First-principles data

- the aqueous cleavage of the Ge-Cl bond of Ge(OH)3-Cl by HF, 3 further explicit waters, etchant at 1 mol/L, associative path: ωB97M-V/SMD//B3LYP-D4 (remark: this method missed its lab check) ΔG‡(25 °C, largest rise from reactants or any earlier minimum) 32.8 kJ mol⁻¹, decadic logarithm of the Eyring–Polanyi rate per bond in s⁻¹ at 25 °C with etchant at 1 mol dm⁻³ 7.0, log k2 (Eyring, per bond, k2 in M⁻¹ s⁻¹, 25 °C, infinite dilution) 7.0
- the aqueous cleavage of the Ge-F bond of Ge(OH)3-F by H2O2 (keeping its O-O bond), 3 further explicit waters, etchant at 1 mol/L, associative path: r2SCAN-D4/SMD//B3LYP-D4 (remark: this method missed its lab check) Gibbs free energy of association of the separated reactants into the reactant complex at 25 °C 10.1 kJ mol⁻¹, Gibbs free energy of the first transition state (Ge-O bond formation) relative to the separated reactants at 25 °C 25.1 kJ mol⁻¹, free-energy difference at 25 °C (first intermediate, an adduct, minus separated reactants) 11.9 kJ mol⁻¹, Gibbs free energy change from the separated reactants to the second intermediate, an adduct, at 25 °C 9.9 kJ mol⁻¹, Gibbs free energy of the third transition state (Ge–F cleavage with 2 H transfers) relative to the separated reactants at 25 °C 37.9 kJ mol⁻¹, relative Gibbs energy of the post-reaction complex (25 °C, separated reactants as zero) 23.7 kJ mol⁻¹